First-principles data

Within harmonic transition-state theory on RPBE//rev-vdW-DF2, the reaction NH3* → NH2* + H* on Mo(110) precovered with 1.7 C6H6 per nm² (1.75 nm² cell) (remark: any barrier to entering the layer is left out) is found to have a common logarithm of the reaction probability per surface collision from the gas phase at 300 °C, layer blocking not included of -6.1.
Within transition-state theory on PBEsol with r²SCAN+rVV10's prefactor, Cu/Cu(111), single adatom at a B-type step with alternating Cu and Ag edge atoms (remark: the same calculation in r2SCAN+rVV10 missed its lab check on barriers; the adatom is metastable, as it's lower once it enters or rearranges the surface; the added element's arrangement is assumed) is found to have a hop-over (roll-over) step-descent rate per path at 25 °C of 1.9 s⁻¹, a hop-over (roll-over) step-descent rate per path at 100 °C of 520 s⁻¹, a hop-over (roll-over) step-descent rate per path at 250 °C of 320000 s⁻¹ and a hop-over (roll-over) step-descent rate per path at 400 °C of 1.1e+07 s⁻¹.
Within r²SCAN ΔSCF, Sb on the B site (Sb$_\text{B}$) in cubic boron arsenide in F-43m, no. 216 (charge +2, atom: B with 4 As at 2.05 to 2.08 Å, 3.5 Å from the defect) (remark: such values missed their lab check, which had only other elements) is found to have a ΔBE(B 1s) vs. defect-free bulk of 0.87 eV, an initial-state contribution to the B 1s core-level shift relative to the perfect crystal of 0.90 eV and a final-state relaxation contribution to the B 1s BE shift from the perfect-lattice value of -0.03 eV.
NO* on Ni/Si-terminated NiSi(111) (slab cell with a surface area of 1.16 nm²) was studied in r²SCAN+rVV10//rev-vdW-DF2 (remark: not checked against measurements; the surface itself rearranges; lies above a mixture of thinner and denser layers in rev-vdW-DF2; may be too high, as it was run without spin), where its integral adsorption energy per adsorbate at 6.0 nm⁻² (negative if bound) equals -2.47 eV.
Within HSE06 on r²SCAN geometries, an In atom (neighbours O at 2.07, 2.11, 2.13, 2.16 and 2.39 Å; H at 2.43 Å; nearest metal Zn at 2.99 Å; 2.43 Å from the defect) at interstitial H (charge 0; as H on metal; nearest metals Zn at 1.7 Å, In at 2.1 Å, In at 2.4 Å, In at 3.0 Å and In at 3.3 Å) in amorphous In-Zn mixed oxide with a molar In-to-Zn ratio of 1:1 (remark: a learned potential made the glass; the structure isn't a minimum in HSE06; this method's Ga and In couplings were 30 to 70% too small in two measured radicals; the isotropic part lacks core polarization; this form is never the stable one in HSE06) is found to have an isotropic part of the ¹¹⁵In hyperfine tensor of -86.6 MHz, a smallest-magnitude principal value of the ¹¹⁵In hyperfine tensor of -84.1 MHz, a principal ¹¹⁵In hyperfine coupling constant of intermediate magnitude of -85.8 MHz and an A$_{max}$(¹¹⁵In) (hyperfine principal value of largest magnitude) of -90.0 MHz.
fluorite CoSi$_{2}$ Σ11 (113)[1-10] STGB containing S substituted for Co (boundary loaded with 1.07 solute atoms per nm²) was studied in r²SCAN (remark: not checked against measurements), where its ΔE$_{seg}$, most stable site, referenced to the like site in bulk CoSi$_{2}$ (negative for binding) equals -0.87 eV.
Ni on the Hf site (Ni$_\text{Hf}$) in baddeleyite-type hafnium oxide (charge +2, spin 1, about C1 symmetry, nucleus: Ni with 6 O at 1.84 to 2.01 Å, part of the defect, 1.94 Å from the atom with the most spin) was studied in PBEsol on HSE06 geometries (remark: not checked against measurements; a lower, rearranged state exists), where its nuclear quadrupole coupling constant e²qQ/h of ⁶¹Ni equals 3.93 MHz.
O on N's site next to P on Si's site in beta-Si3N4 in P63/m (charge -2, C1 symmetry, atom: the defect's O, with 2 Si as neighbours) was studied in r²SCAN, where its maximum eigenvalue of the atom's 3×3 on-site Hessian block (all other atoms frozen) equals 47.9 eV/Å², its on-site force constant along the intermediate principal axis (all other atoms fixed) equals 16.2 eV/Å² and its on-site IFC (softest axis, other atoms fixed) equals 7.30 eV/Å².
Within rev-vdW-DF2, Sn substitutional at the O site of freestanding single-layer SnO (remark: the same atoms are lower as another defect; an unsure charge correction; such values missed their lab check) is found to have a (2+/1+) thermodynamic transition level above the valence band edge of -0.19 eV, a (2+/1+) thermodynamic transition level below the conduction band edge of 3.24 eV and a Fermi-level position of the +2/+1 charge-state transition, with the vacuum level as zero of -5.77 eV.
A Zn atom (with a share of the trapped electrons; neighbours O at 2.01, 2.18 and 2.45 Å; nearest metal Ga at 2.50 Å; 1.44 Å from the defect) at an O vacancy (charge 0; the missing O was bonded to 2 Ga and 1 Zn; nearest metals Zn at 1.4 Å, Ga at 1.7 Å, Ga at 2.8 Å, Ga at 3.6 Å and In at 3.7 Å) in amorphous InGaZnO4 of low density (5.24 g/cm³) was studied in HSE06 ΔSCF on r²SCAN geometries (remark: not checked against measurements; a learned potential made the glass), where its XPS chemical shift ΔE$_{b}$ of the Zn 2p level relative to its mean in the defect-free film equals 0.65 eV.
Within DFT-LDA, AbA CaC AbA CaC AbA-stacked 5-layer MoSe$_{2}$ (sites labeled bottom to top, uppercase for anions and lowercase for cations) (remark: not checked against measurements) is found to have a lattice constant (fixed at the monolayer value) of 3.244 angstrom, a potential step ΔV (upper minus lower vacuum) of 0.0 mV and a 2D polarization P$_{z}$ (+z upward, normal to the layers) of 0.000 pC/m.
Within r²SCAN, an extra Rb atom in organosilicate glass (SiCOH) with CH2 as a quarter of its bridges (charge +1, mean over cells) (remark: the glass is a bond-switching model) is found to have a Bader charge on the rubidium (Rb) atom before migration of 0.93 e, a total spin magnetic moment at the initial NEB endpoint of 0 Bohr magnetons, a d$_{min}$(Rb–X), X = any atom, migration initial state of 2.85 angstrom and a lattice strain energy of the amorphous network before the migration jump of 0.21 eV.